Calculated properties

We ran r2SCAN+rVV10 on an adsorbed iridium cluster of 4 atoms on clean GaN(10-10) (lowest-energy flat-lying configuration) (remark: the flat form isn't level) and found that its r_min(Ir-Ir) within the cluster is 2.37 Å, its d_min to surface N is 1.98 Å, its Σq_Bader over the cluster atoms is -0.12 e, its sum of the Hirshfeld spin moments of the cluster atoms is 3.8 Bohr magnetons and its E_adh, frozen free-cluster reference (positive = bound) is 9.52 eV.
We ran r2SCAN+rVV10//rev-vdW-DF2 on chd adsorbed on Si-terminated Mo3Si(110) (chd: 1,3-cyclohexadiene) (remark: the same calculation in rev-vdW-DF2 missed its lab check) and found that its adsorbate binding energy (negative = attractive) is -1.52 eV and its E_form using CH4 gas and H2 gas as references is 5.88 eV.
We ran RPBE//rev-vdW-DF2 on CH2NC(CH3)NC(ads) → CH3CNCH2(ads) + CN(ads) on δ-Ni2Si(100) with Ni termination, axes b < a < c (remark: not checked against measurements) and found that its ΔE_rxn (species adsorbed separately) is -0.45 eV.
When Si (Fd-3m) with Ga on 3.12% of the Si sites (1.5×10²¹ cm⁻³) (periodic array of neutral dopants, at the undoped r2SCAN lattice, no spin-orbit coupling) is calculated with TASK on r2SCAN geometries (remark: not checked against measurements), the EV − EF (undoped host with the same number of holes in jellium) is 0.444 eV.
When CCCCC(a) → CCC(a) + C2(a), CoAl(110), Al/Co termination is calculated with RPBE//rev-vdW-DF2 (remark: not checked against measurements; the program warned about an electronic state), the ΔE_rxn (species adsorbed separately) is 0.06 eV.
We ran B2GP-PLYP-D3(BJ)//ωB97X-D3(BJ) on the gas-phase dissociation RuCpMe(CO)2 → RuCp(CO)2 + CH3 (remark: not checked against measurements) and found that its BDE at 0 K is 2.42 eV.
When a neutral Ne atom interacting with a neutral I atom in vacuum (head-on impact, CM-frame energies, lowest electronic state obtained) is calculated with scalar-relativistic r2SCAN (remark: not checked against measurements), the distance of closest approach r0 at E = 1000 eV is 0.505 Å and the distance of closest approach r0 at E = 3000 eV is 0.3355 Å.
We ran HSE06 on r2SCAN geometries on InGaZnO4 (R3m) with Ge on 11.1% of the In sites (1.4×10²¹ cm⁻³) (crystal with Ga and Zn in separate layers, periodic array of neutral dopants, at the undoped r2SCAN lattice, no spin-orbit coupling) (remark: this method missed its lab check) and found that its computed Eg(charged) − Eg(neutral) for the undoped host with as many extra electrons in jellium is -0.130 eV, its absorption-edge blueshift for the pristine host with as many added electrons and a uniform compensating background is 1.257 eV, its Drude effective mass of the pure host with as many conduction electrons on a homogeneous positive background is 0.443 m0 and its intraband plasma frequency of the pure host at equal electron doping with a homogeneous neutralizing background is 2.06 eV.
When gaseous Si(nBu)Cl2 (name: butyldichlorosilicon) is calculated with ωB97M-V without VV10//ωB97X-D3(BJ) (remark: not checked against measurements), the static electronic polarizability (αxx + αyy + αzz)/3 is 16.0 Å^3.
When GaN, layered hexagonal, buckling suppressed by constraint, La dopant on 16.7% of cation sites (εxx = εyy = -1% referred to the wurtzite phase's (0001) plane, one SQS realization, Ga40La8N48) is calculated with HSE06 on r2SCAN+rVV10 geometries (remark: not checked against measurements), the highest occupied level with respect to that of the wurtzite film, using the anions for alignment is 0.14 eV and the bottom of the conduction band relative to that in the wurtzite film after aligning at the anion sites is -0.30 eV.
When an O atom (bonded to 1 In and 2 Ga at 1.82 to 2.14 Å) in InGaZnO4 (amorphous, low density, 5.24 g/cm³) (defect-free, melt-quenched sample 1) is calculated with r²SCAN (remark: such values missed their lab check; a learned potential made the glass), the NQCC C_Q for ¹⁷O is 5.13 MHz and the asymmetry parameter η of the electric field gradient tensor is 0.67.
When a single Pd-for-Al substitution 2.1 Å under the mixed Al–Ni termination of NiAl(110) is calculated with r2SCAN+rVV10 on rescaled rev-vdW-DF2 geometries (remark: the same calculation in rev-vdW-DF2 missed its lab check on pure metals), the energy to replace one aluminum atom with palladium using the elemental solids as reservoirs is 1.25 eV and the energy of segregation from the corresponding site 4.2 Å deep to this site (negative if favorable) is 0.24 eV.
We ran r2SCAN+rVV10 on the (10-10) surface of α (corundum, R-3c) Al2O3 (with water at a chemical potential of -1.5 eV from a free molecule's energy at 0 K, lowest termination found) (remark: not checked against measurements) and found that its water coverage is 9.7 H2O per nm².
We ran PBE0-D3(BJ)//ωB97X-D3(BJ) on the gas-phase dissociative electron attachment e⁻ + In(NHMe)3 → In(NHMe)2 + NHMe⁻ (remark: not checked against measurements) and found that its thermochemical threshold Eth(0 K) is 2.22 eV.
We ran DD-RSH-CAM on a Fe_Ge center in α-quartz germanium dioxide [P3_121] (remark: less sure for a partly filled d or f shell; the host's gap may be too wide; this method missed its lab check) and found that its (1+/0) thermodynamic transition level above the valence band edge is 2.63 eV, its (1+/0) thermodynamic transition level below the conduction band edge is 6.04 eV, its (0/1-) thermodynamic transition level above the valence band edge is 3.56 eV and its (0/1-) thermodynamic transition level below the conduction band edge is 5.10 eV.
We ran ωB97M-V//PBE0-D3(BJ) on the gas-phase reaction ZrCp(NMe2)3 + NH3 → ZrCp(NH2)(NMe2)2 + HNMe2 (remark: not checked against measurements) and found that its enthalpy of reaction at 298 K is 0.6 kJ/mol, its reaction free energy at 298 K and 1 bar is -7 kJ/mol, its reaction free energy at 500 K and 1 bar is -14 kJ/mol and its reaction free energy at 700 K and 1 bar is -21 kJ/mol.
We ran LDA on wurtzite-structure Ga0.75Sc0.25N with 12.5% of its cation sites occupied by Y (fully relaxed, one Ga30Sc12Y6N48 SQS, lowest unconstrained polarization switching pathway found for 48 f.u.) (remark: not checked against measurements) and found that its ferroelectric switching energy barrier is 68.5 meV per formula unit.
We ran PBEsol on HSE06 geometries on a C_i-Pt_Si pair in diamond cubic silicon (charge +1, spin 1/2, about Cs symmetry, nucleus: Si with 4 Si at 2.34 to 2.36 Å, 3.19 Å from the atom with the most spin, mean of 2 alike) (remark: the isotropic part lacks core polarization) and found that its ²⁹Si Fermi contact term is -32.2 MHz and its anisotropic ²⁹Si hyperfine constant b (A∥ = a + 2b) is -4.28 MHz.
When the Si-for-Ni substitution at the coincidence-type interphase boundary between (110)-oriented NiAl and (0001)-oriented Ru (0.93 nm² of interface per solute atom, supercell with 8:15 surface cells, rotation angle 30°, in-plane strains in Ru of -0.2% and -2.2%) is calculated with r²SCAN (remark: not checked against measurements; an idealized interface, with no sites tried inside the Ru; the conductor would break within itself first), the free-surface segregation energy from a substitutional site in bulk NiAl (negative if bound) (solute on the Ru fracture surface) is -1.90 eV.
When the hop of a host Si atom into an adjacent Si vacancy in IrSi (iridium monosilicide) [Pnma] (jump vector (-0.5, 0, 0.37) in fractional coordinates, jump length 3.62 Å) is calculated with r²SCAN (remark: not checked against measurements; the crystal distorts easily, so it may depend on the cell; may depend on the cell's size), the migration energy Em is 2.34 eV.
When the formation of [GaCl4]⁻ from [GaCl3(H2O)] and Cl⁻ in water with release of H2O is calculated with ωB97M-V/SMD//B3LYP-D4 with 12 explicit outer waters plus a DLPNO-CCSD(T) correction found without them (remark: the same calculation in ωB97M-V/SMD missed its lab check; the method's mean absolute error on like measurements is 2.3 log units), the log10 K_assoc at T = 25 °C is -2.0.
We ran transition-state theory with Eckart tunneling on r2SCAN-D4//ωB97X-D3(BJ) on the gas-phase protolysis Rh(acac)3 + HI → Rh(acac)2I + Hacac (Hacac: acetylacetone (enol), acac: acetylacetonate) (remark: the same calculation in ωB97M-V missed its lab check on rates) and found that its log10 k at 100 °C (high-pressure limit, k in cm³ molecule⁻¹ s⁻¹) is -23.8, its log10 k at 200 °C (high-pressure limit, k in cm³ molecule⁻¹ s⁻¹) is -21.6, its log10 k at 300 °C (high-pressure limit, k in cm³ molecule⁻¹ s⁻¹) is -20.1 and its log10 k at 400 °C (high-pressure limit, k in cm³ molecule⁻¹ s⁻¹) is -19.1.
When P42/nmc tetragonal Hf0.5Zr0.5O2:(Y,H), Y on 3.12% of cation sites, H on 1.56% of anion sites (stress-free, Zr16Hf15YO63H SQS supercell, one configuration) is calculated with HSE (remark: the same calculation in r2SCAN+rVV10 missed its lab check; functionals disagree widely), the εr^S (static, mean) is 64.7, the lowest eigenvalue of the clamped static dielectric tensor is 18.3, the intermediate principal low-frequency dielectric constant at constant strain, ionic plus electronic is 86.1 and the largest principal static dielectric constant at fixed strain is 89.7.
When heavily doped InAs (F-43m) with 3.7% substitution of In by Zn ([Zn] = 6.6×10²⁰ cm⁻³) (periodically arranged neutral impurities, cell dimensions from r2SCAN+rVV10 for the undoped crystal, no spin-orbit interaction) is calculated with HSE06 on r2SCAN geometries (remark: not checked against measurements), the EV − EF (undoped host with the same number of holes in jellium) is 0.218 eV.
We ran PBE0-D3(BJ)//ωB97X-D3(BJ) on dissociative ionization of gaseous WF3Cl into WF2Cl + F⁺ + 2 e⁻ by electron impact (remark: not checked against measurements; a ground state's spin is unsure) and found that its thermochemical threshold Eth(0 K) is 22.34 eV.
We ran r2SCAN+rVV10//rev-vdW-DF2 on Ta(cyclo[CCHCHCHCH])(CO)4 adsorbed on Al-terminated Al3Ta(110) (remark: the same calculation in rev-vdW-DF2 missed its lab check) and found that its E_form using solid Ta and CH4, H2O and H2 gases as references is 13.57 eV.
We ran optB88-vdW//rev-vdW-DF2 on Mo((CH3)3CN)(N(CH3)2)2 adsorbed on Mo(110) (remark: the same calculation in rev-vdW-DF2 missed its lab check) and found that its E_form using solid Mo and CH4, NH3 and H2 gases as references is 3.19 eV.
When an O atom (bonded to 2 In and 2 Zn; 3.75 Å from the defect) at an O vacancy holding one H (charge -1; as H on metal; the missing O was bonded to 3 In; nearest metals In at 1.5 Å, In at 2.2 Å, Ga at 2.5 Å, In at 2.7 Å and In at 3.5 Å) in amorphous oxide with a metal composition of In:Ga:Zn = 3:1:2 is calculated with r²SCAN (remark: such values missed their lab check; a learned potential made the glass; it may ionize in a larger cell; metals trap two of the electrons, and in HSE06 such forms are almost never as stable as charge +1; includes a lasting rearrangement of the glass), the NQCC C_Q for ¹⁷O is -1.03 MHz and the asymmetry parameter η of the electric field gradient tensor is 0.80.
When the aqueous equilibrium [RuO2(OH)(H2O)2]⁺ ⇌ [RuO(OH)4] + H⁺ is calculated with ωB97M-V/SMD//B3LYP-D4 with no outer waters and a literature proton hydration energy (remark: this method missed its lab check; the method's mean absolute error on like measurements is 4.1 log units; a closed shell was kept, though an open one is lower), the acidity constant pK_a at 25 °C is -11.4 and the ΔrG⦵(25 °C) is -65.2 kJ/mol.
When the surface step CH2C(C)CCH(ads) → CH2CC(ads) + CHC(ads) on CsCl-structured RuSi(110) with mixed Ru/Si termination is calculated with rev-vdW-DF2, the TS bond distance of the cleaving C–C bond is 2.31 Å, the absolute value of the transition-state imaginary frequency, frozen slab is 319 cm⁻¹, the net charge on the adsorbate at the saddle point (Bader partitioning) is -2.04 e and the ZPE correction to the forward barrier is -0.13 eV.
We ran r2SCAN+rVV10 on the Mo monomer on Cu(100) with a quarter of the first-layer atoms replaced by Ni (remark: functionals disagree on its spin; the added element's arrangement is assumed) and found that its shortest distance to an Cu atom at the transition state of the lowest-barrier hop is 2.47 Å, its Δz from the clean surface's topmost atom, at the saddle point of the hop with the lowest activation energy is 2.01 Å, its Bader charge at the transition state for the most favourable hop is 0.38 e and its size of the adatom's Hirshfeld spin moment at the activated state of the easiest hop is 4.32 Bohr magnetons.
When an O atom (bonded to 3 Ga; 3.40 Å from the defect) at an O vacancy holding one H (charge +1; as H on metal; the missing O was bonded to 3 Ga; nearest metals Ga at 1.9 Å, Ga at 2.2 Å, Ga at 2.3 Å, Ga at 3.3 Å and Ga at 3.7 Å) in amorphous Ga2O3 is calculated with r²SCAN (remark: not checked against measurements; a learned potential made the glass; without the cell's charged background, about 0.2 eV higher per unit of positive charge; with the core hole its sign may differ), the initial-state chemical shift of the O 1s binding energy from its mean in the defect-free film is -0.49 eV and the O 1s binding energy shift without final-state effects, relative to the same atom in the absence of the defect is -0.27 eV.